HSE12 predicts that the (1 0 0) tetragonal MgIrGe surface [P4/nmm, no. 129] (6.1 Å thick layer) has a density of states within about 0.2 eV of the Fermi level of 0.375 states/eV per atom. DFT-PBEsol gives the (11-20) surface of Co2PdNi [P-6m2] (6.4 Å film) a density of states within about 0.2 eV of the Fermi level of 1.226 states/eV per atom, a spin polarisation near the Fermi level of -73.05 % and a largest spin moment on one atom of 1.969 μB. BEEF-vdW predicts that Ni4CuSn [C2/m] has a density of states within about 0.2 eV of the Fermi level of 0.802 states/eV per atom. AM05 gives tetragonal Au2AgAl [P4/mmm, no. 123] a density of states within about 0.2 eV of the Fermi level of 0.259 states/eV per atom. vdW-DF3-opt2 predicts that hexagonal CrRh5 [P-62m, no. 189] has a density of states within about 0.2 eV of the Fermi level of 1.173 states/eV per atom. BEEF-vdW predicts that the (0 0 1) orthorhombic UPt surface [Cmcm, no. 63] (7.9 Å thick layer) has a density of states within about 0.2 eV of the Fermi level of 2.303 states/eV per atom, a spin polarisation near the Fermi level of 43.35 % and a largest spin moment on one atom of 2.320 μB. DFT-HSE06 gives a slab model of the (001) surface of La3Ag2Al4 (thickness ≈ 8 Å, indices referred to the ordered cell, Mg substituted for the outermost Al) a density of states within about 0.2 eV of the Fermi level of 0.665 states/eV per atom. DFT (LDA) predicts that a sheet of AgSeO3 [P21/m] (2 layers) has a density of states within about 0.2 eV of the Fermi level of 0.663 states/eV per atom.